Simulation summary

Within r2SCAN+rVV10, SrAt2 (P-3m1) is found to have a rms displacement at 298 K (Sr, c) of 0.216 Å, a rms displacement at 298 K (Sr, perpendicular to c) of 0.153 Å, a rms displacement at 298 K (At, c) of 0.170 Å and a rms displacement at 298 K (At, perpendicular to c) of 0.182 Å. Within HSE06 with spin–orbit coupling, holes in SrCa2As2 (P-3m1) is found to have a Seebeck coefficient at 900 K (doping 1e+18 per cm³) of 687 μV/K, a Seebeck coefficient at 900 K (doping 1e+19 per cm³) of 490 μV/K, a Seebeck coefficient at 900 K (doping 1e+20 per cm³) of 298 μV/K and a Seebeck coefficient at 900 K (doping 1e+21 per cm³) of 145 μV/K. Ga2MgTe2Se2 (C2) was studied in r2SCAN and r2SCAN+rVV10 (remark: signs depend on the cell's orientation), where its Pockels coefficient (r12) equals 4.30 pm/V, its Pockels coefficient (r43) equals -4.17 pm/V, its Pockels coefficient (r61) equals 3.89 pm/V, its Pockels coefficient (r32) equals -3.33 pm/V, its Pockels coefficient (r52) equals 0.77 pm/V and its Pockels coefficient (r41) equals 0.75 pm/V. Within HSE, TiCr2NiO6 (R3) is found to have an electronic permittivity of 5.31, a refractive index of 2.30, a birefringence of 0.026, a reflectance below the gap of 0.156 and an electronic polarisability of 13.9 Å³ per formula unit. Within r2SCAN+rVV10, MnP2S6 (C2) (remark: may be too low, without LO-TO splitting) is found to have a highest phonon frequency of 594 cm-1. Within HSE06 with spin–orbit coupling, conduction electrons in ScCu2YO2Se2 (P4mm) is found to have a Seebeck coefficient at 600 K (doping 1e+18 per cm³) of -638 μV/K, a Seebeck coefficient at 600 K (doping 1e+19 per cm³) of -440 μV/K, a Seebeck coefficient at 600 K (doping 1e+20 per cm³) of -245 μV/K and a Seebeck coefficient at 600 K (doping 1e+21 per cm³) of -79 μV/K. NbO2 (C2/m) (at T = 600 K) was studied in r²SCAN, where its lattice thermal conductivity equals 5.2 W/(m K), its isotopically pure lattice thermal conductivity equals 5.2 W/(m K), its lattice thermal conductivity in 100 nm grains equals 3.8 W/(m K), its lattice thermal diffusivity equals 1.8 mm²/s, its isochoric heat capacity equals 2.83 MJ/(m³ K) and its heat capacity weighted anharmonic linewidth percent of frequency equals 2.9. GePO4F (Pnma) was studied in r²SCAN (remark: without LO-TO splitting), where its highest zone-center phonon frequency equals 1210 cm-1. Conduction electrons in GeAsTe3 (P-31m) was studied in HSE06 with spin–orbit coupling, where its Seebeck coefficient at 900 K (doping 1e+18 per cm³) equals -231 μV/K, its Seebeck coefficient at 900 K (doping 1e+19 per cm³) equals -307 μV/K, its Seebeck coefficient at 900 K (doping 1e+20 per cm³) equals -183 μV/K and its Seebeck coefficient at 900 K (doping 1e+21 per cm³) equals -85 μV/K. Within r2SCAN+U, beta-NiB4O7 (at T = 300 K) is found to have a lattice thermal conductivity within one 100 nm grain (a) of 13 W/(m K), a lattice thermal conductivity within one 100 nm grain (b) of 15 W/(m K) and a lattice thermal conductivity within one 100 nm grain (c) of 19 W/(m K). Within r2SCAN+rVV10, Ca3TeS2 (P-3m1) (at 300 K) is found to have a lattice thermal conductivity (a) of 7.1 W/(m K), a lattice thermal conductivity (b) of 7.1 W/(m K) and a lattice thermal conductivity (c) of 5.6 W/(m K). Within HSE06 with spin–orbit coupling, holes in Tl2Te3 (C2/c) is found to have a Seebeck coefficient at 600 K (doping 1e+18 per cm³) of 597 μV/K, a Seebeck coefficient at 600 K (doping 1e+19 per cm³) of 416 μV/K, a Seebeck coefficient at 600 K (doping 1e+20 per cm³) of 237 μV/K and a Seebeck coefficient at 600 K (doping 1e+21 per cm³) of 98 μV/K.